compound, space group, method, plasma frequency [eV], rms Fermi velocity [×10⁵ m/s], resistivity times mean free path [×10⁻¹⁶ Ω m²], lowest plasma frequency [eV], highest plasma frequency [eV], resistivity times mean free path along best axis [×10⁻¹⁶ Ω m²]
ThPu2Se3, C2/m, r2SCAN+rVV10, 1.18, 1.56, 63.0, 0.98, 1.39, 48.2
TbPtGa, Pnma, r²SCAN, 4.04, 4.89, 15.7, 3.36, 4.38, 13.0
RuIrPdPt, P4mm, r²SCAN, 6.72, 5.33, 6.16, 5.20, 7.37, 5.04
FeRh4Ga5, P4/mmm, r²SCAN, 3.37, 4.57, 22.6, 2.81, 3.62, 19.4
SrAu3, Pmmm, r²SCAN, 5.42, 10.8, 18.6, 3.67, 6.25, 13.7
Sc6Sb3TeSe2, C2/m, r²SCAN, 3.83, 5.24, 18.3, 3.69, 4.04, 16.9
Sc2Co2In, Immm, r²SCAN, 3.11, 3.13, 17.6, 2.06, 3.94, 12.0
MoRh6Ir2, C2/m, r²SCAN, 4.97, 3.85, 8.54, 4.43, 5.23, 7.71
Y3Ga, Immm, r²SCAN, 3.11, 3.56, 19.0, 2.64, 3.58, 15.3
TiNi5Al4, P4/mmm, r²SCAN, 5.70, 5.03, 8.13, 4.93, 6.05, 7.13
MoCoRu2, P4/mmm, r²SCAN, 5.37, 4.50, 8.26, 5.13, 5.84, 7.09
Ni2S, C2/c, r²SCAN, 3.84, 3.37, 11.8, 3.36, 4.16, 9.87